compound	space group	functional	result
Cs₂HfS₂Se	#63	r²SCAN+rVV10 shifted to the HSE06 gap	refractive index extrapolated to infinite wavelength 2.12; clamped-ion dielectric permittivity ε(∞) 4.50; real part of the complex refractive index at 589 nm 2.24; Δn (long-wavelength limit) 0.118; birefringence at 589 nm 0.199; Abbe number V_d 10
Ba₂Cr₂F₁₁K	#139	r²SCAN+U	largest sphere-integrated spin magnetic moment 2.37 μ_B